Calculated properties

r2SCAN+rVV10 gives (cyclopentadienyl)trimethoxohafnium adsorbed on a full inhibitor layer of aniline (bound by aniline → C6H6N* + ½ H2; 5.4 per nm²) on clean Cu(111) surface (A = 1.48 nm² per cell) a shortest distance from the molecule's H to an inhibitor's H of 2.23 Å, a height of the precursor's Hf above the undisturbed layer's top heavy atom of 3.9 Å and a net Bader charge of the adsorbed molecule of -0.01 e.